Computed values

Q: What does r²SCAN give for orthorhombic AgPd4Rh (Fddd, no. 70)?
A: The cell volume per atom is 15.2 A^3/atom.

Q: What does r²SCAN+rVV10 give for monoclinic C9H8O (P2_1/c, no. 14)?
A: The hull distance is 209 meV atom⁻¹, the E_coh is 5.13 eV/atom and the crystal density is 1.32 g/cm3.

Q: What does r²SCAN give for monoclinic Co5KSe8 (C2/m, no. 12)?
A: The closest Co–Se contact distance is 2.33 Å and the closest K–Se contact distance is 3.34 Å.

Task: estimate the r²SCAN result for ScMg6Zn6 (Immm).
Answer: spectral width of the indefinite-permittivity range 0.00 eV and mean imaginary part of the interband dielectric function from 800 to 2500 nm 61

Task: estimate the r²SCAN+rVV10 shifted to the HSE06 gap result for monoclinic TaBaKS4 (P2_1/m, no. 11).
Answer: static index of refraction (electronic only) 2.15, ε∞ 4.61, RI at 589 nm 2.25, long-wavelength birefringence 0.063, birefringence Δn at 589 nm 0.075 and νd 14

Task: estimate the r²SCAN+rVV10 result for orthorhombic AgBa2Se3 (Cmcm, no. 63).
Answer: interband contribution to ε2 at 3 eV 0.94 and interband contribution to ε2 at 5 eV 5.7

Task: estimate the r²SCAN result for orthorhombic Cu3Mn (Pmmn, no. 59).
Answer: average Bader charge of Mn 0.69 e and average Bader charge of Cu -0.23 e

Q: What does r²SCAN give for hexagonal SnAg3 (P-6m2, no. 187)?
A: The shear modulus μ is 12.2 GPa, the Young's modulus of elasticity is 34.8 GPa, the negative ratio of transverse to axial strain is 0.43, the crystal density is 9.39 g/cm3, the bulk modulus is 79.3 GPa and the universal anisotropic index is 4.1.
In experiments on SnAg3 (Cu3Ti type (oP8), Pmmn), the density is 9.93 g/cm³. In experiments on SnAg3 (Pmmn), the Young's modulus is 78.9 GPa (nanoindentation).

Task: estimate the r²SCAN result for tetragonal FeTbSi (P4/nmm, no. 129).
Answer: cell volume per atom 18.2 A^3/atom

Task: estimate the HSE06 result for Tl4VSe4 (I-42m).
Answer: calculated E_gap 0.43 eV

Task: estimate the r²SCAN result for YRuIn4 (Pmma).
Answer: closest Ru–In contact distance 2.61 Å and closest Y–Ru contact distance 2.91 Å

Task: estimate the r²SCAN result for monoclinic TiMg3BaN4 (Cm, no. 8).
Answer: B/G 1.62, longitudinal speed of sound 7.05 km/s, shear wave velocity 4.10 km/s, average speed of sound 4.55 km/s, θ_Debye 563 K and minimum lattice thermal conductivity 1.5 W/mK

Task: estimate the r²SCAN+rVV10 shifted to the HSE06 gap result for monoclinic Nb3TaSe8 (Pm, no. 6).
Answer: refractive index along c* at a wavelength of 589 nm 2.81, index of refraction along a at a wavelength of 589 nm 3.00 and index of refraction for b-polarized light (589 nm) 3.40

Task: estimate the r²SCAN result for SrZn2Ga3 (P6/mmm).
Answer: magnitude of CQ(Zn) 10.5 MHz, max. NQR freq. (Zn) 3.16 MHz, Vzz at the Ga nucleus 2.69 ×10²¹ V/m², η of the EFG at Ga 0.90, magnitude of CQ(Ga) 11.1 MHz and max. NQR freq. (Ga) 6.25 MHz

Task: estimate the r²SCAN result for cubic Al2Pd6B (Fm-3m, no. 225).
Answer: interband contribution to ε2 at 0.5 eV 26, interband contribution to ε2 at 0.75 eV 15, interband contribution to ε2 at 1 eV 33, interband contribution to ε2 at 1.25 eV 47, interband contribution to ε2 at 1.5 eV 43 and interband contribution to ε2 at 2 eV 22

Task: estimate the HSE06 result for monoclinic YLi3I6 (C2, no. 5).
Answer: calculated direct gap Eg^dir 4.11 eV, calculated band gap with SOC 3.68 eV and calculated smallest direct gap including spin–orbit coupling (SOC) 3.95 eV